Calculated properties

[HSE06+D3] monoclinic InSb₃S₂Te₄ in Pm, no. 6, -1% biaxial strain in the (001) plane: calculated minimum vertical band gap = 1.044 eV, energy relative to the unstrained structure = 1.475 meV/atom, average in-plane normal stress (+ tensile, − compressive) = -0.760 GPa
[EAM (force field)] rhombohedral AgNi₃Cu₃Al in R3m, no. 160: lowest optical phonon frequency at Γ (imaginary shown as negative) = 80.47 cm^-1
[MACE-MPA-0 (machine-learned potential)] Ni5PbGe in P4/mmm, on the lattice of Pt5PbGe: Voigt–Reuss–Hill shear modulus = 10.90 GPa, VRH-averaged elastic modulus E = 29.35 GPa, C11 = 60.90 GPa, C12 = 22.05 GPa, C13 = 22.74 GPa, C33 = 37.09 GPa
[r²SCAN+D3(BJ)] SnO in Pmn21, -1% biaxial strain in the (100) plane: calculated minimum vertical band gap = 2.310 eV [expt.: unstrained SnO (P4/nmm): smallest direct gap 2.27 eV]
[PBEsol] rorisite (CaFCl) in P4/nmm, no. 129, +1.2% biaxial strain in the (001) plane (remark: without LO-TO splitting): highest optical phonon frequency at Γ = 333 cm^-1
[TM] ScNbMnFe in P4/nmm: DOS near E_F (about ±0.4 eV) = 0.962 states/eV per atom, highest spin moment of any atom = 0.016 μB
[PBEsol] tetragonal Mg₂Pt₂ZnIn in P4̄m2, no. 115, at 2 GPa: DOS near E_F (about ±0.2 eV) = 0.409 states/eV per atom
[rVV10] COSe in R3m (remark: doubtful): average electron effective mass = 1.27 m₀
[MACE-MPA-0+D3(BJ) (machine-learned potential)] monoclinic Nb₂Re₂S₇Te in Pm, no. 6, +1% uniaxial strain along [010]: energy relative to the unstrained structure = 0.598 meV/atom, σ (uniaxial, tension positive) = 1.002 GPa
[PBEsol] trirutile ZnTa₂O₆, +1.5% biaxial strain in the (100) plane, other dimensions held: strong-absorption onset (α = 10 μm⁻¹) = 3.371 eV, R at 589 nm = 19.68 %, RI at 589 nm = 2.595, extinction coefficient k at 589 nm = 0.000, RI at 193 nm = 1.591, extinction coefficient k at 193 nm = 1.254
[rVV10] monoclinic KrF₃ in P2₁/c, no. 14: calculated minimum vertical band gap = 2.139 eV
[r2SCAN] Zr2IrNi3Si4 in P-4m2, +1% biaxial strain in the (001) plane: DOS near E_F (about ±0.2 eV) = 0.347 states/eV per atom
[MACE-MPA-0 (machine-learned potential)] TiCo3Al2 in P4/mmm: lowest optical phonon frequency at Γ (imaginary shown as negative) = 140.2 cm^-1
[r2SCAN] cubic Zr₃TiO₈ in P4̄3m, no. 215, -2.4% biaxial strain in the (001) plane: volume per atom = 10.6 A^3/atom
[r2SCAN] Bi2O2ClBr, sheet, -1% biaxial strain in its plane: average nearest-neighbor distance ⟨d_NN⟩ = 2.581 Å, distance between the outermost atomic planes = 5.587 Å, shortest bond length from Bi to its first coordination sphere = 2.311 Å, first-shell Bi bond distance (max.) = 2.312 Å
[r2SCAN] CaAg2Ga3 in P6/mmm: E_f = -0.27 eV per atom